DFT results

* a-InGaZnO4 cooled at a rate of 270 × 10¹² K/s, In atom (bonded to 6 O; 2.33 Å from the defect) at an O vacancy holding two H (charge +2; as one H on metal and a hydroxyl; the missing O was bonded to 1 In, 1 Ga and 2 Zn; nearest metals Ga at 1.8 Å, Zn at 2.1 Å, In at 2.3 Å, Zn at 2.5 Å and Zn at 3.3 Å): r²SCAN (remark: not checked against measurements; a learned potential made the glass; without the cell's charged background, about 0.2 eV higher per unit of positive charge; with the core hole its sign may differ) initial-state ΔBE(In 1s) vs. the In mean in the defect-free film 0.40 eV, initial-state ΔBE(In 1s) vs. the same atom without the defect 0.18 eV
* amorphous In-Ga-Zn oxide (In:Ga:Zn = 2:1:1), In atom (bonded to 5 O; to 6 O without the defect; 2.70 Å from the defect) at an O vacancy (charge +2; the missing O was bonded to 2 In and 1 Ga; nearest metals In at 2.3 Å, Ga at 2.4 Å, In at 2.4 Å, In at 2.7 Å and Ga at 3.5 Å): r²SCAN (remark: not checked against measurements; a learned potential made the glass; includes a lasting rearrangement of the glass; without the cell's charged background, about 0.2 eV higher per unit of positive charge; with the core hole its sign may differ) initial-state ΔBE(In 1s) vs. the In mean in the defect-free film 0.19 eV, initial-state ΔBE(In 1s) vs. the same atom without the defect -0.02 eV